Calculated properties

We ran r²SCAN on Ba2O9SnSrZr2 (Cmmm, no. 65) and found that its average distance between Sr and its 12 nearest neighbours is 2.915 Å. We ran r²SCAN on Sr3Ca5In2Bi2 (Fmm2) and found that its average distance between Sr and its 12 nearest neighbours is 3.851 Å.